Computed values

Compound & Space group & Case & Functional & Remark & Result \\
\hline
C & Fd-3m & Mo on C's site, charge +1, spin 1/2, about C2v symmetry, nucleus: C with 4 C at 1.52 to 1.55 Å, 3.91 Å from the atom with the most spin, mean of 4 alike & r²SCAN on HSE06 geometries & in a test radical the isotropic part was over 25% off the all-electron value & isotropic HFCC for ¹³C 2.49 MHz; dipolar ¹³C hyperfine coupling constant T (A∥ = a$_{iso}$ + 2T) 0.64 MHz \\
4H-SiC & P6$_3$mc & Pt replacing Si ($\mathrm{Pt_{Si}}$), 4H polytype, charge -1, spin 3/2, on the hexagonal site of Si, about C3v symmetry, nucleus: C with 3 Si at 1.84 Å and 1 Pt at 2.07 Å, 2.07 Å from the atom with the most spin, mean of 3 alike & HSE06 hybrid DFT & - & isotropic HFCC for ¹³C 8.96 MHz; dipolar ¹³C hyperfine coupling constant T (A∥ = a$_{iso}$ + 2T) 6.48 MHz; site spin magnetisation (Voronoi-cell integration) 0.281 electrons; s-orbital spin population in the atom's PAW sphere 0.008 electrons; p-orbital spin population in the atom's PAW sphere 0.134 electrons \\
rutile SnO$_2$ & - & C replacing O ($\mathrm{C_{O}}$), charge +3, spin 1/2, about C1 symmetry, nucleus: C with 2 O at 1.37 to 1.38 Å and 1 Sn at 2.18 Å, part of the defect and with the most spin & HSE06 hybrid DFT & this charge is never the stable one; a lower, rearranged state exists & isotropic HFCC for ¹³C 101 MHz; dipolar ¹³C hyperfine coupling constant T (A∥ = a$_{iso}$ + 2T) 51.9 MHz; site spin magnetisation (Voronoi-cell integration) 0.491 electrons; s-orbital spin population in the atom's PAW sphere 0.023 electrons; p-orbital spin population in the atom's PAW sphere 0.257 electrons \\
HfZrO4 & Pc & C on O's site next to C on O's site, polar orthorhombic phase, Hf and Zr in alternate (001) planes, charge -1, spin 1/2, on the O site with 2 Hf and 2 Zr at a mean 2.19 Å and the O site with 2 Hf and 2 Zr at a mean 2.19 Å, about C1 symmetry, nucleus: C with 1 C at 1.46 Å, 2 Zr at 2.16 to 2.17 Å and 2 Hf at 2.33 to 2.48 Å, part of the defect, 1.46 Å from the atom with the most spin & r²SCAN on HSE06 geometries & this charge is never the stable one; in a test radical the isotropic part was over 25% off the all-electron value & isotropic HFCC for ¹³C 9.98 MHz; dipolar ¹³C hyperfine coupling constant T (A∥ = a$_{iso}$ + 2T) 16.7 MHz \\